DFT results

1. α-quartz germania, germanium vacancy, charge -3, spin 1/2, about C1 symmetry, nucleus: Ge with 4 O at 1.73 to 1.74 Å, 4.46 Å from the atom with the most spin: HSE06 (remark: this charge is never the stable one; the isotropic part lacks core polarization) ⁷³Ge Fermi contact hyperfine interaction 0.84 MHz, uniaxial part (A∥ − A_iso)/2 of the Ge-73 hyperfine tensor 0.04 MHz
2. zinc-blende SiGe in F-43m, N on Si's site, an ordered alloy, charge 0, spin 1/2, about Td symmetry, nucleus: Ge with 4 Si at 2.40 to 2.43 Å, 4.1 Å from the atom with the most spin, mean of 12 alike: HSE06 (remark: the isotropic part lacks core polarization) ⁷³Ge Fermi contact hyperfine interaction -9.57 MHz, uniaxial part (A∥ − A_iso)/2 of the Ge-73 hyperfine tensor -0.48 MHz